{"compound": "Sc3Al2GaN6", "space_group": "C2/m", "method": "DFT (PBEsol)", "bulk modulus [GPa]": 219}
{"compound": "LaNiBP (100)", "space_group": "P4/nmm, tetragonal", "system": "slab thickness = 10.1 Å", "method": "DFT (r2SCAN)", "work function [eV]": 3.4}
{"compound": "Pt3Se4Te2", "space_group": "P3m1, trigonal", "system": "2D form, 1 monolayer", "method": "DFT-LDA", "remark": "doubtful", "density of states within about 0.2 eV of the Fermi energy [states/eV per atom]": 0.248}
{"compound": "TaNbW2Se3S5", "space_group": "Pm, monoclinic", "method": "DFT-LDA", "density of states within about 0.4 eV of the Fermi energy [states/eV per atom]": 0.347}
{"compound": "WReO6", "space_group": "P4/mmm", "system": "neutral Re vacancy, 32-atom cell", "method": "DFT (PBEsol)", "average nearest-neighbor outward relaxation at the defect site [Å]": 0.055, "maximum atomic displacement in the host lattice [Å]": 0.218}
{"compound": "Rb4B4Se9S3", "space_group": "P1, triclinic", "method": "DFT (PBEsol)", "E_form [eV atom⁻¹]": -0.6}
{"compound": "Ga2Al2Sb3As", "space_group": "R3m, rhombohedral", "method": "PET-OMAD-S (machine-learned potential)", "cell volume per atom [A^3/atom]": 27}
{"compound": "GaAl3PAs3 (010)", "space_group": "Cm, monoclinic", "system": "slab thickness = 6.0 Å", "method": "SCAN", "CBM depth below vacuum [eV]": 5.0}
{"compound": "Ga2Al3As5", "space_group": "R3m, rhombohedral", "method": "DFT (PBEsol)", "computed band-gap energy [eV]": 0.8}
{"compound": "TaMoS4", "system": "2D form", "method": "WC", "work function [eV]": 6.0}
{"compound": "Ag2Cu3Se4", "space_group": "P-43m, cubic", "method": "DFT (PBE)", "density of states within about 0.4 eV of the Fermi energy [states/eV per atom]": 0.636}
{"compound": "Ti2NbN3 (001)", "space_group": "I4/mmm, tetragonal", "system": "slab thickness = 19.2 Å", "method": "DFT (PBEsol)", "surface formation energy [J/m^2]": 1.6}